DFT results

1. Mg13ZnGe14Sb27P (space group P1, #1): r²SCAN with spin-orbit coupling spin splitting at the valence edge in r2SCAN 7 meV, linear coefficient of the valence edge's spin splitting in r2SCAN 0.36 eV Å, share of Rashba's pattern in the valence edge's spins in r2SCAN 4 %, share of the valence edge's spins on one axis in r2SCAN 59 %, overall share of the valence edge's spins on one axis in r2SCAN 54 %
2. Sr12PbBi5PtSc5O36 (space group P1): r²SCAN with spin-orbit coupling spin splitting at the valence edge in r2SCAN 1 meV, linear coefficient of the valence edge's spin splitting in r2SCAN 0.02 eV Å, share of Rashba's pattern in the valence edge's spins in r2SCAN 0.00 %, spin splitting at the conduction edge in r2SCAN 0.000 meV, linear coefficient of the conduction edge's spin splitting in r2SCAN 0.01 eV Å
3. Sr3BSbN2 (space group Pm-3m, #221): r²SCAN with spin-orbit coupling spin splitting at the valence edge in r2SCAN 0.000 meV, linear coefficient of the valence edge's spin splitting in r2SCAN 0.00 eV Å, share of Rashba's pattern in the valence edge's spins in r2SCAN 0.00 %, spin splitting at the conduction edge in r2SCAN 0.000 meV, linear coefficient of the conduction edge's spin splitting in r2SCAN 0.00 eV Å
4. ordered WTeSe0.5S0.5 (space group P2_1/c, #14): r²SCAN with spin-orbit coupling spin splitting at the valence edge in r2SCAN 0.000 meV, linear coefficient of the valence edge's spin splitting in r2SCAN 0.00 eV Å, share of Rashba's pattern in the valence edge's spins in r2SCAN 0.00 %, spin splitting at the conduction edge in r2SCAN 0.000 meV, linear coefficient of the conduction edge's spin splitting in r2SCAN 0.00 eV Å
5. SrPbW2O8 (space group I-4, #82): r²SCAN with spin-orbit coupling spin splitting at the valence edge in r2SCAN 51 meV, spin splitting at the conduction edge in r2SCAN 124 meV, valley splitting of the valence edge in r2SCAN 51 meV
6. Na2Sr2Th3N6 (space group R-3m): r²SCAN with spin-orbit coupling spin splitting at the valence edge in r2SCAN 0.000 meV, linear coefficient of the valence edge's spin splitting in r2SCAN 0.00 eV Å, share of Rashba's pattern in the valence edge's spins in r2SCAN 0.00 %, spin splitting at the conduction edge in r2SCAN 0.000 meV, linear coefficient of the conduction edge's spin splitting in r2SCAN 0.00 eV Å
7. Bi2Mg16Cd7Te23 (space group P1, #1): r²SCAN with spin-orbit coupling spin splitting at the valence edge in r2SCAN 20 meV, linear coefficient of the valence edge's spin splitting in r2SCAN 0.30 eV Å, share of Rashba's pattern in the valence edge's spins in r2SCAN 10 %, share of the valence edge's spins on one axis in r2SCAN 57 %, overall share of the valence edge's spins on one axis in r2SCAN 57 %
8. Be7O6S (space group R3): r²SCAN with spin-orbit coupling spin splitting at the valence edge in r2SCAN 1 meV, spin splitting at the conduction edge in r2SCAN 0.000 meV, linear coefficient of the conduction edge's spin splitting in r2SCAN 0.00 eV Å, share of Rashba's pattern in the conduction edge's spins in r2SCAN 0.00 %, valley splitting of the valence edge in r2SCAN 1 meV
9. K7LaIrTa7O24 (space group P1): r²SCAN with spin-orbit coupling spin splitting at the valence edge in r2SCAN 8 meV, spin splitting at the conduction edge in r2SCAN 5 meV, valley splitting of the valence edge in r2SCAN 8 meV